Simulation summary

Within DD-RSH-CAM, rhombohedral CsICl$_{6}$ [R$\bar{3}$m] is found to have a calculated electronic band gap of 4.2 eV.
Within r2SCAN, a neutral vacancy on the nickel sublattice in triclinic RuPtNi$_{2}$Si$_{8}$ [P$\bar{1}$] (36-atom cell) is found to have an average outward movement of the atoms coordinating the defect site of -0.087 Å and a maximum host-atom displacement of 0.401 Å.
Within WC, the (010) surface plane of orthorhombic Au$_{2}$Ag$_{6}$Sb [Immm] (4.3 Å film) (remark: doubtful) is found to have an E$_{vac}$ − E$_{F}$ of 4.0 eV.
Within r²SCAN+rVV10, rhombohedral TiTaCo$_{3}$Cu [R3m] is found to have an electronic DOS in a window of about ±0.4 eV centered on the Fermi energy of 1.222 states/eV per atom.
The (11$\bar{2}$0) surface plane of hexagonal Mn$_{2}$IrN [P$\bar{6}$m2] (11.9 Å film) was studied in r2SCAN (remark: doubtful: the cells may be in different spin or electronic states, so their differences needn't come from the stated change), where its specific surface energy equals 0.6 J m⁻².
Within MACE-MPA-0 (machine-learned potential), niobium on the titanium site in hexagonal SrTiSn$_{3}$ [P6$_{3}$/mmc] (1 in 6) is found to have a ΔE$_{sub}$ of 0.4 eV.
Experimentally, SiC (6H, P63mc) has a hole mass of 1 m_e (single overall value). Within PBEsol, orthorhombic SiC [Cmc2$_{1}$] is found to have a direction-averaged hole mass m$_{h}$ (harmonic mean) of 0.742 m₀.
The (11$\bar{2}$0) surface plane of rhombohedral Sc$_{4}$RhInGa$_{2}$ [R$\bar{3}$m] (9.5 Å film) was studied in r2SCAN, where its average distance from each atom to its closest neighbor equals 2.756 Å, its film thickness t from the outermost nuclear positions equals 7.738 Å and its closest atom–atom distance equals 2.595 Å.
Within HSE06, titanium on the niobium site (site 2 of 2) in orthorhombic NbRh [Pmma] (1 in 12) (remark: doubtful: the cells may differ in a second way, such as a distortion that only some of them made, so their differences needn't come from the stated change) is found to have a ΔE$_{sub}$ of -1.3 eV.
Within r2SCAN, neutral nitrogen in an interstitial position in orthorhombic PuPd$_{2}$Si$_{2}$ [Fmmm] (30-atom cell) is found to have an electronic DOS in a window of about ±0.4 eV centered on the Fermi energy of 0.855 states/eV per atom, a spin polarization near the Fermi level of 6.00 %, a total magnetization of the cell of 0.786 μB and a maximum atom-resolved spin moment of 4.949 μB.
Within PBEsol, monoclinic Sr$_{2}$In$_{2}$O$_{5}$ [C2/m] is found to have a conduction-band effective mass of 0.26 m₀.
Within HSE06, the (10$\bar{1}$0) surface plane of trigonal MgCd$_{3}$Zn$_{2}$S$_{6}$ [P31m] (12.0 Å film) is found to have a specific surface energy of 0.3 J m⁻².
The (001) surface plane of orthorhombic TlCdBr$_{3}$ [Pnma] (7.6 Å film) was studied in r²SCAN+SOC (remark: doubtful: it includes the strain energy of another functional's geometry), where its specific surface energy equals 0.1 J m⁻².
Within r2SCAN, the (100) surface plane of tetragonal BaMgCu [P4/nmm] (4.3 Å film) is found to have an E$_{vac}$ − E$_{F}$ of 2.5 eV.
Within HSE06, tetragonal K$_{2}$CuBrCl$_{6}$ [I4/mmm] is found to have a calculated electronic band gap of 1.5 eV.
Within PBEsol, a neutral vacancy on the zirconium sublattice (17-fold site) in hexagonal Zr$_{5}$BSn$_{3}$ [P6$_{3}$/mcm] (36-atom cell) is found to have an electronic DOS in a window of about ±0.4 eV centered on the Fermi energy of 0.654 states/eV per atom.